Task: estimate the r²SCAN+rVV10 shifted to the HSE06 gap result for Cs1 F1 Se2 U1 in No. 11.
Answer: calculated optical absorption onset relative to E_g 0.08 eV, direct absorption edge (α = 10 μm⁻¹) 2.89 eV, absorption coefficient at 589 nm from direct transitions 0.00 per μm and η_max of an ideal 0.5 μm thick solar cell (direct transitions only) 9.8 %

Q: What does r²SCAN+U shifted to the HSE06 gap give for Cr2 Fe3 Ni1 O24 P6 in No. 1?
A: The calculated optical absorption onset relative to E_g is 0.00 eV, the direct absorption edge (α = 10 μm⁻¹) is 1.55 eV, the absorption coefficient at 589 nm from direct transitions is 9.1 per μm and the η_max of an ideal 0.5 μm thick solar cell (direct transitions only) is 30.8 %.